Calculations on rutile germania [No. 136] with G0W0 from r2SCAN yield a calculated excess of the least direct gap over the band gap by G0W0, before the exciton of 0.00 eV.

With r2SCAN, we obtain for Sr$_5$P$_2$O$_2$ [No. 46] a formation energy of -2.01 eV/atom.

With r2SCAN+rVV10, we obtain for the (001) surface of La$_2$O$_2$Se (lanthanum oxyselenide) [No. 139] a surface energy of 0.99 J/m2.

With r2SCAN+rVV10, we obtain for BaGe$_2$ (barium digermanide) [No. 164] a formation energy of -0.63 eV/atom.

With r2SCAN, we obtain for wurtzite-derived Mg$_2$SbN$_3$(100) [No. 36] an ionization potential of 5.06 eV.

With r2SCAN, we obtain for Mn$_2$FeRhSi [No. 4] (element: N) a calculated band gap once filled with N of 0.00 eV.

Calculations on Ca$_4$TiSi$_4$O$_{14}$·5H$_2$O [No. 1] with r2SCAN+rVV10 yield a calculated band gap of 3.01 eV.

With r2SCAN+rVV10, we obtain for GdBrCl [P63mc] a shear modulus of 14 GPa and a Young's modulus of 36 GPa.

With HSE06, we obtain for CeReCl$_7$ [No. 131] a density of 2.99 g/cm³ and an energy above competing phases of 191 meV/atom.

With r2SCAN+rVV10, we obtain for Rh$_2$GeS$_5$ [No. 5] a formation energy of -0.53 eV/atom.

Calculations on orthorhombic magnesium metasilicate perovskite with HSE06 yield a calculated band gap of 7.95 eV. In experiments on MgSiO3 (enstatite, Pbca), the band gap is 8.8 eV (300 K, normal-incidence specular reflectance).

With r2SCAN, we obtain for Pa$_2$Sn$_4$O$_9$ [No. 87] a bulk modulus of 47 GPa.